DFT results

Calculations on magnesium-site copper in periclase (MgO) (charge 0, spin 1/2, about D4h symmetry, nucleus: Cu with 6 O at 2.03 to 2.16 Å, part of the defect and with the most spin) with HSE06 (remark: transition-metal guests' couplings missed their lab check; much of the isotropic part may be the PAW potential's error; the orbital term is left out, and may be large) yield a ⁶³Cu principal hyperfine coupling constant (smallest in magnitude) of 362 MHz, a middle-magnitude principal ⁶³Cu HFCC of -538 MHz, a ⁶³Cu principal hyperfine coupling constant (largest in magnitude) of -538 MHz and a core-polarization contribution to the isotropic hyperfine coupling constant of ⁶³Cu of -240 MHz.